First-principles data

Q: What does PET-OMAD-S+D3(BJ) (machine-learned potential) give for MoW2Si6 [C222] ((001) biaxial strain, ε = +0.5%)?
A: The wavenumber of the lowest-lying optical phonon at the Brillouin zone centre (negative if imaginary) is 150.7 1/cm.

Task: estimate the PET-OMat-S+D3(BJ) (machine-learned potential) result for GaAl3N4 [P-43m].
Answer: average volume per atom 10.7 Å^3/atom